Calculated properties

Within r2SCAN, potassium-site barium in ordered Cs0.5K0.5O (C2/c) (1 out of 8) (remark: doubtful) is found to have a total spin magnetic moment of the cell of 0.081 μB and a largest local magnetic moment (spin contribution) of 0.002 μB.